First-principles data

1. single Li atom on unsupported 1H-phase WS2 monolayer with a W vacancy and three of the S atoms bonded to it also missing, cut from the upper face, relaxed adsorption configuration, approached from below: r2SCAN+rVV10 (remark: this method missed its lab check) out-of-plane position relative to the sheet center plane -2.31 angstrom
2. pyrrole adsorbed on Mo(110), with half a layer of O in threefold hollows (2×1), molecular adsorption, coverage 0.89 nm⁻²: r2SCAN+rVV10 min. d(C–Mo), adsorbate C to surface Mo 2.78 angstrom, d_min(H···O) for N-H···O hydrogen bonds donated by the adsorbate 2.22 angstrom, maximum change in C–C bond length upon adsorption 0.027 angstrom, largest C-N bond length change, adsorbed minus free molecule 0.014 angstrom